DFT results

crystal  space group  method  result
CsK2LiH4  Cmcm  DFT-r2SCAN  E above hull 28 meV/atom; atomization energy per atom 1.97 eV/atom; ρ 2.13 g/cm3
Rb2CuHgF6  I4/mmm  DFT-r2SCAN  E above hull 0.0 meV/atom; atomization energy per atom 3.39 eV/atom; ρ 5.58 g/cm3; formation energy per atom including spin-orbit coupling -2.275 eV/atom